First-principles data

NbVN2 (space group P-6), neutral V vacancy (site 3 of 3), 36-atom cell / PBEsol / mean outward shift of the defect site's first shell of neighbours 0.114 Å / largest shift of a host atom 0.128 Å
CoRu2Si6 (space group Immm) / PET-OMat-S (machine-learned potential) / formation energy -0.38 eV/atom
zirconium titanium carbide (ZrTiC2) (space group R-3m), hafnium atom occupying a titanium lattice site (Hf(Ti)), on 1 of 7 sublattice sites / PBEsol / density of states within about 0.4 eV of the Fermi level 0.166 states/eV per atom
MgGeTi2O6 (space group R3), neutral Mg vacancy, 40-atom cell / PBE / mean outward shift of the defect site's first shell of neighbours 0.072 Å / largest shift of a host atom 0.446 Å
hafnium titanium nitride (HfTiN2) (space group C2/m) / LDA / density of states within about 0.2 eV of the Fermi level 0.381 states/eV per atom
Sn2GeN4 (space group P21/m) / PBEsol (remark: doubtful) / hole mass (harmonic mean over directions) 4.247 m_e
stishovite (SiO2) (space group P4_2/mnm), (100) facet, 10.5 Å slab / PBEsol+D3(BJ) (remark: doubtful: it includes the strain energy of another functional's geometry) / surface energy 1.75 J/m2; vs measured: SiO2 (amorphous): mean surface energy 0.27 J/m² (surface enthalpy)
In8SeS7 (space group Cm) / PBEsol / mean distance from S to its 3 nearest neighbours 2.554 Å / mean distance from Se to its 3 nearest neighbours 2.664 Å